DFT results

Q: What does PET-OMat-S (machine-learned potential) give for ScZnIn2 [P4/mmm]?
A: The elastic constant C44 is 31.29 GPa, the Poisson's ratio (Hill average) is 0.275, the longitudinal speed of sound in a polycrystal is 3.937 km/s, the transverse speed of sound in a polycrystal is 2.194 km/s and the elastic Debye temperature is 264.4 K.

Q: What does PBEsol give for hexagonal Sc$_{2}$TiB$_{6}$ [P6/mmm]?
A: The bulk modulus is 220 GPa.

Task: estimate the HSE06 result for Sc2Te [I4/mmm] (-1.5% biaxial strain in the (001) plane).
Answer: volume 22 Å³ per atom

Q: What does HSE06 give for Mg2Zn2S3Te [R3m] (-0.75% biaxial strain in the (0001) plane)?
A: The volume is 23 Å³ per atom.

Q: What does r2SCAN+D3(BJ) give for triclinic Pt$_{2}$SnPdSe$_{8}$ [P$\bar{1}$]?
A: The mean distance from Sn to its 6 nearest neighbours is 2.679 Å.

Task: estimate the PBEsol result for tetragonal Ca$_{2}$AuSb [P4/mmm].
Answer: lowest optical phonon at the zone centre (negative if imaginary) 19.32 cm⁻¹

Task: estimate the r2SCAN result for orthorhombic Zr$_{2}$V$_{2}$C$_{3}$Si [Imm2] (on the lattice of Zr2Ta2C3Si).
Answer: density of states within about 0.2 eV of the Fermi level 0.469 states/eV per atom

Task: estimate the evGW@r2SCAN result for BaSr3Mg2Sb4 [Cm].
Answer: computed smallest direct gap 1.929 eV

Q: What does rVV10 give for AsFCl2 [Cm, No. 8] (remark: without LO-TO splitting)?
A: The highest zone-center phonon is 499 cm⁻¹.

Task: estimate the PBEsol+U result for orthorhombic BeZn$_{4}$SeTe$_{4}$ [Imm2] (+1.5% biaxial strain in the (100) plane).
Answer: computed band gap 1.4 eV

Task: estimate the LDA (VWN) result for δ-Pd$_{2}$Al$_{3}$ [P$\bar{3}$m1] (+1% biaxial strain in the (11-20) plane).
Answer: computed band gap 0.0 eV

Task: estimate the optB88-vdW result for rhombohedral InScSeTe$_{2}$ [R$\bar{3}$m] (on the lattice of BiScSeTe2).
Answer: computed smallest direct gap 0.922 eV